Calculated properties

At the GGA-PBEsol level, the clean TiC(100) surface with an adsorbed Pd_3 cluster (unreacted with the surface) (remark: the same calculation in r2SCAN+rVV10 missed its lab check) shows an energy of the heaped or upright form relative to the flat-lying form of 1.84 eV. According to GGA-PBEsol, the clean RuAl(110) surface with an adsorbed Zn_6 cluster (unreacted with the surface) (remark: the same calculation in r2SCAN+rVV10 missed its lab check; a larger cell may hold a lower, longer shape) has an energy of the heaped or upright form relative to the flat-lying form of 1.78 eV.